compound	space group	case	theory	remark	result	lab value
SrNi2P4	Fddd, no. 70	-	r²SCAN	-	electrical resistivity due to phonon scattering at room temperature in the direction of highest conductivity (r²SCAN plus any spin-orbit coupling correction) 33.92 μΩ cm	-
Ag2Ga2SeS3	C2, no. 5	-	Boltzmann equation in r²SCAN	-	proportion of the phonon thermal conductivity due to interband tunnelling at room temperature in r2SCAN 14.7 %; κL,max/κL,min at room temperature (r2SCAN, BTE) 1.24; lattice contribution to the thermal conductivity along the least conducting axis at room temperature, calculated by solving the BTE with the r²SCAN functional 0.70 W m⁻¹ K⁻¹; average frequency-normalised phonon broadening at room temperature at the r2SCAN level 3.9 %; Tr(κL)/3 at room temperature from DFT (r2SCAN) and the Boltzmann transport equation 0.79 W m⁻¹ K⁻¹	-
CaCo2Mn2O8	Imm2, no. 44	-	Boltzmann equation in r²SCAN+U	-	wave-like tunneling fraction of the lattice thermal conductivity at room temperature from the Boltzmann transport equation with r2SCAN+U 2.82 %; mean relative phonon linewidth at room temperature (BTE, r2SCAN+U) 1.06 %	-
ZnAlPS	Pmm2, no. 25	-	r²SCAN+rVV10	-	volume 19.8 A^3/atom	-
defect chalcopyrite cobalt thiogallate	-	-	HSE	-	phonon mean free path at 50% cumulative lattice thermal conductivity at room temperature (BTE, HSE06) 156.2 nm; fractional four-phonon scattering rate Γ4/Γ_tot of heat-carrying phonons at room temperature from the HSE06 Boltzmann transport equation (BTE) 6.8 %; fraction of bulk lattice thermal conductivity retained at a grain size of 50 nm at room temperature (HSE06) 29.2 %	-
orthorhombic calcium hafnate	Pnma, no. 62	-	a fit to the RPA's screening (on r²SCAN's bands)	-	screening parameter μ 1.44 Å⁻¹	-
ordered Sc2Te2.5Se0.5	C2/m, no. 12	-	r²SCAN	-	κ-weighted median phonon MFP (r2SCAN, BTE, 300 K) 25.0 nm; proportion of heat-carrying phonon scattering due to four-phonon interactions in an r2SCAN BTE calculation at room temperature 7.3 %	-
titanite-type CaAlSiO4F	-	-	HSE	-	BTE-calculated κ_latt in the direction of easiest heat flow at room temperature (DFT-HSE06) 8.91 W m⁻¹ K⁻¹	-
Sr2FeAl3O8	P21, no. 4	-	r²SCAN+U	-	mass density 3.71 g/cm³; signed distance to the hull of all other phases (positive above) 22 meV/atom	-
A15 Nb3Te	-	-	the bands' velocities (r²SCAN, with PBEsol's spin-orbit correction)	-	Drude plasma frequency calculated with r2SCAN 4.53 eV	-
KNaSe	Pnma, no. 62	-	vdW-DF-cx	-	ΔEf -1.14 eV/atom	-
In2SiTe	I-42d, no. 122	-	HSE06+D3	-	ΔEf -0.07 eV/atom	-
SrO3	Aea2, no. 41	(120)-oriented surface	r²SCAN+rVV10	may be polar	specific surface energy 1.03 J m-2	-
FeCo4Ga	P3m1, no. 156	-	r²SCAN	-	intermediate-to-maximum principal plasma frequency ratio 1; integrated solar absorptance A_sol of an optically flat surface 35 %; T_vis (daylight, 200 nm thick film) 0.00 %; LSPR quality factor −ε′/ε″ (λ = 555 nm) 0.22; reflectance R at λ = 555 nm 59 %; polarised reflectance contrast ΔR at 555 nm 6 points	-
SnGe2O6	C2/c	-	DD-r²SCANH with spin-orbit coupling	-	DD-r²SCANH direct–fundamental gap difference Eg,dir − Eg 0.11 eV	-
La4SbTe2	I-42d, no. 122	-	GGA-PBEsol	-	ΔEf -1.31 eV/atom	-
Cu3AsSe3S	Cm	-	HSE	-	ΔEf -0.25 eV/atom	-
AlHf3N2	P63/mmc, no. 194	spin-orbit: if heavy	the Boltzmann equation for a metal (r²SCAN, scaled by Ziman's formula, with PBEsol's spin-orbit correction)	-	phonon contribution to the resistivity at 77 K from Ziman's formula with the r2SCAN functional and any spin-orbit coupling (SOC) correction 6.89 μΩ cm	-
CrAsS3	C2/m, no. 12	-	r²SCAN+rVV10	-	net magnetization 0.60 Bohr magnetons per atom	-
BaZn3Al2	Cmcm	(111) surface	r²SCAN+rVV10	-	work function 2.98 eV	-
CaZnTeS	R3m	(11-20) surface	r²SCAN	-	specific surface energy 0.43 J m-2	-
Zn2OS	I-42d, no. 122	-	strained cells' levels (r²SCAN, without spin-orbit coupling)	-	DP constant for holes 1.6 eV	-
InAlTe3	Cc, no. 9	-	Boltzmann equation in r²SCAN	-	Wigner coherence term as a fraction of the total lattice thermal conductivity at room temperature (r2SCAN, Boltzmann transport) 2.00 %; κL,max/κL,min at room temperature (r2SCAN, BTE) 1.60; lowest directional κL at room temperature (r2SCAN) 2.00 W m⁻¹ K⁻¹; r2SCAN Boltzmann-equation mean phonon linewidth relative to frequency at room temperature 1.10 %; Tr(κL)/3 at room temperature from DFT (r2SCAN) and the Boltzmann transport equation 2.47 W m⁻¹ K⁻¹	-
Sr3GeO5	I4cm, no. 108	-	G0W0 from r²SCAN	-	theoretical lowest direct QP bandgap (G0W0, before subtracting the exciton binding energy) 5.36 eV	-
CuAu-ordered CuInS2	P-4m2	-	strained cells' stresses (r²SCAN)	-	longitudinal elastic stiffness given to AMSET 110 GPa	-
MnFe6Ga6	Immm, no. 71	-	r²SCAN+DMFT at 600 K with a fixed double counting	-	resistivity change with the assumed scattering rate scaled by 0.1 4 %; paramagnetic-state power factor at 600 K from dynamical mean-field theory 0.1 μW/(cm K²); paramagnetic DMFT electronic thermal conductivity at 600 K 9.0 W m⁻¹ K⁻¹	-
CaLaC	R3m, no. 160	-	r²SCAN	-	ΔEf -0.10 eV/atom	-
V5GaC2	P63/mmc, no. 194	(10-10)-oriented surface	r²SCAN+rVV10	-	specific surface energy 2.87 J m-2	-
Zr5Ni4Al	P4/m	(201) surface, no spin	r²SCAN	-	work function 3.84 eV	-
NiGeO2	P1, no. 1	-	Boltzmann equation in r²SCAN+U	without scattering by spins	lattice thermal conductivity anisotropy κ_max/κ_min at room temperature (r2SCAN+U, BTE) 3.28; r2SCAN+U BTE phonon thermal conductivity κph in the direction of poorest heat conduction at room temperature 1.19 W m⁻¹ K⁻¹; mean phonon thermal conductivity κph at room temperature calculated using r2SCAN with a Hubbard U correction 2.75 W m⁻¹ K⁻¹	-
scheelite strontium tungstate	-	-	r²SCAN	-	mass density 6.33 g/cm³; signed distance to the hull of all other phases (positive above) -122 meV/atom; cohesive energy 6.41 eV/atom	density 6.35 g/cm³ (scheelite, calculated from X-ray cell)
SrLaMgTaO6	Pc, no. 7	-	Boltzmann equation in r²SCAN	-	Wigner coherence term as a fraction of the total lattice thermal conductivity at room temperature (r2SCAN, Boltzmann transport) 13.70 %; lattice thermal conductivity anisotropy κ_max/κ_min at room temperature (r2SCAN) 1.19; lowest directional κL at room temperature (r2SCAN) 3.15 W m⁻¹ K⁻¹; average frequency-normalised phonon broadening at room temperature at the r2SCAN level 2.8 %; Tr(κL)/3 at room temperature from DFT (r2SCAN) and the Boltzmann transport equation 3.50 W m⁻¹ K⁻¹	-